According to DFT-HSE06, the (111) face of cubic intermetallic Ir$_3$Rh (Pm$\bar{3}$m) (13.2-Å-thick slab) has a theoretical E$_g$ of 0.00 eV.
According to MACE-MPA-0 (machine-learned potential), an antimony substitutional on aluminum (SbAl) in MoSi2-type Au$_2$Al (I4/mmm) (1 in every 9 substituted) has a substitution energy E$_{sub}$ of 1.59 eV.